First-principles data

| crystal | symmetry | case | theory | remark | result |
|---|---|---|---|---|---|
| one Ca atom on defect-free freestanding single-layer GaS | - | - | HSE06+rVV10 on r²SCAN+rVV10 geometries | not checked against measurements | barrier to pass through the sheet from where it lands 2.45 eV |
| GeO2-on-germanium system with (001) substrate orientation | - | Ge dangling bond (backed by three Ge) (charge 0; spin moment 1 μB; 1.4 Å into the Ge from the interface; nearest its centre are Ge at 0.0 Å, Ge at 2.5 Å and Ge at 2.5 Å) in a stack | PBEsol on HSE06 geometries | atoms' shifts narrowly missed their lab check; one small model of the interface | initial-state Ge 2p binding-energy shift caused by the defect (one atom 4.2 Å from the defect's centre, the higher in value of 2 sorts there) 0.06 eV; initial-state O 1s binding-energy shift caused by the defect (one atom 4.2 Å from the defect's centre) 0.02 eV |
| reactant complex of the gas-phase abstraction Sc(Me-amd)Cp2 + H → Sc(CH3NC(CH2)NCH3)Cp2 + H2 | - | doublet; Me-amd: N,N'-dimethylacetamidinate | ωB97X-D3(BJ) | - | C-H distance (bond that the reaction breaks) 1.10 Å; C-H Mayer bond order (bond that the reaction breaks) 0.94; H-H distance (bond that the reaction forms) 3.11 Å; H-H Mayer bond order (bond that the reaction forms) 0.00 |
| second intermediate in the aqueous cleavage of the Si-N bond of Si(NH2)2(OH)-NHSiH3 (a cluster model of silicon nitride) by HF with acetic acid | - | 3 further explicit waters, etchant at 1 mol/L, its parts already together, associative path; at this point: adduct | B3LYP-D4/C-PCM | - | angle between the new bond and the bond to the leaving group 91 degrees |
| bare Al(111) | - | ordered monolayer of the thiol C11H24OS (R-SH → RS* + ½ H2, R = 11-hydroxyundecyl), 4.84 molecules per nm², 1 per cell | rev-vdW-DF2 | this kind of calculation missed its lab check; such tilts were far too large | tilt of the tails from the surface normal 35 degrees |
| intermetallic Al3Ir | #194 | free-standing 0.64 nm thick (11-20) film, 3 atomic layers thick, [0001] transport direction, T = 300 K | RPBE on rescaled r²SCAN geometries | not checked against measurements | ballistic conductance per width 3.57 G₀/nm; ballistic conductance per cross-sectional area 0.427 ×10¹⁵ S/m²; ratio to the bulk's ballistic conductance per area 1.13; ratio to the bulk's conductivity (at the same constant relaxation time) 0.987 |
| AlF2I on Al-terminated NiAl(100) | - | - | r²SCAN+rVV10//rev-vdW-DF2 | the same calculation in rev-vdW-DF2 missed its lab check | adsorption energy (negative if bound) -3.16 eV; formation energy (against Al(s), HF(g), HI(g) and H2(g)) -6.63 eV |
| amorphous Ga-Zn oxide (Ga:Zn = 5:1) | - | Ga atom (bonded to 4 O; 2.76 Å from the defect) at an O vacancy (charge +2; the missing O was bonded to 3 Ga; nearest metals Ga at 2.2 Å, Ga at 2.4 Å, Ga at 2.5 Å, Ga at 2.5 Å and Ga at 2.8 Å) | HSE06 on r²SCAN geometries | such values missed their lab check; a learned potential made the glass; includes a lasting rearrangement of the glass | quadrupole coupling C_Q of ⁷¹Ga 19.0 MHz |
| AlSb (aluminum antimonide) | #216 | recoiling Sb atom, PKA coordinated by 4 Al, 144-atom supercell, 0 K, recoil direction [1 0.08 0.09], 55° from the direction to a bonded neighbor, impact parameter 1.6 Å with the Al atom 4.9 Å ahead, single trajectory, PKA energy 14.3 eV | r²SCAN molecular dynamics | - | time of the highest potential energy 219.2 fs; distance of the struck atom from its site (at the highest potential energy) 4.19 Å; closest Al-Al approach in the cell 2.44 Å; closest Al-Sb approach in the cell 2.28 Å; closest Sb-Sb approach in the cell 2.55 Å |
| the reaction SiH2Cl2* → SiH2Cl* + Cl* on Si-terminated NiSi2(111) precovered with 8.7 Cl per nm² | - | 1.15 nm² cell | r²SCAN+rVV10//rev-vdW-DF2 | the same calculation in rev-vdW-DF2 missed its lab check on clean surfaces' barriers; the surface itself rearranges; the barrier may be too high, as the path starts above the reactants' lowest state; the layer rearranges into a higher form than its reference, and a lower one may exist | activation barrier from the adsorbed reactant 3.36 eV |
| *BH2N(C(CH3)(NCH3))(CH3) → *Me-amd + *BH2 over Co(0001) | - | Me-amd: N,N'-dimethylacetamidinate | harmonic transition-state theory on RPBE//rev-vdW-DF2 | - | log10 of the backward rate constant in s⁻¹ (300 °C, per site at unit coverages) 10.6; log10 of the reaction probability per collision from the gas (300 °C) -8.5 |
| α-cristobalite SiO2 (101) with silanol number α_OH = 4.9 nm⁻² (single silanols) | - | surface O atom (bonded to H and Si, and to La of the adsorbate; donating an H bond to O; 0.1 Å above the adsorbate-free surface's top heavy atom) beside intact adsorbed La(iPrCp)3, adsorbed at an areal density of 0.61/nm² | r²SCAN ΔSCF on r²SCAN+rVV10 geometries | its lab check passed, but had no case like this | core-level O 1s binding energy (from the vacuum level of the adsorbate-free surface, calibrated to one measured line) 538.65 eV; core-level O 1s binding-energy shift (relative to the substrate's own line) 0.68 eV; initial-state part of the O 1s shift (relative to the substrate's own line) 0.70 eV; final-state (screening) part of the O 1s shift (relative to the substrate's own line) -0.02 eV |